DFT results

At the HSE06 on r²SCAN geometries level, an O atom (bonded to 2 Ga and 1 Zn; 3.84 Å from the defect) at interstitial H (charge +1; as a hydroxyl; nearest metals Ga at 2.5 Å, Zn at 2.7 Å, In at 2.9 Å, Ga at 3.0 Å and In at 3.0 Å) in amorphous InGaZnO4 of low density (5.24 g/cm³) (remark: such values missed their lab check; a learned potential made the glass) shows an oxygen-17 quadrupolar coupling C_Q of 6.02 MHz.